First-principles data

Q: What does r²SCAN ΔSCF on r²SCAN+rVV10 geometries give for an N atom (in C9H17N2Zr; bonded to 2 C and Zr, and to Hf of the surface; one of 2 alike) of the adsorbed product of the step ZrCp(NMe2)3 → Zr(C5H5)(NMe2)2* + NMe2* on clean (-111) face of HfO₂ in the monoclinic phase (coverage = 0.76/nm2) (remark: not checked against measurements; the product may have lower forms)?
A: The nitrogen 1s core-level binding-energy shift relative to gas-phase CpZr(NMe2)3 N bonded to 2 C and Zr, averaged over 3 atoms is 0.67 eV, the initial-state part of the N 1s shift (relative to N bonded to 2 C and Zr in gaseous ZrCp(NMe2)3, a mean over 3 such atoms) is 1.78 eV and the final-state (screening) part of the N 1s shift (relative to N bonded to 2 C and Zr in gaseous ZrCp(NMe2)3, a mean over 3 such atoms) is -1.11 eV.